At the r2SCAN+rVV10 level, LaYCr2O6 (space group R3, no. 146) shows a directionally averaged hole effective mass (harmonic mean) of 4.029 m_e and a largest atomic spin magnetic moment of 2.761 μ_B. According to GGA-PBE, Tl2ZnZrS4 (space group C2/m) has a Zr-site bond length averaged over the 6 nearest neighbours of 2.593 angstrom. According to GGA-PBE, Zr3Nb3C2N4 (space group P4mm, no. 99) (-1.5% biaxial strain in the (001) plane) has a volume of 11.4 A^3/atom. At the PET-MAD-S 1.6 (machine-learned potential) level, Ge3Si (space group P-3m1) shows a volume of 22.1 A^3/atom.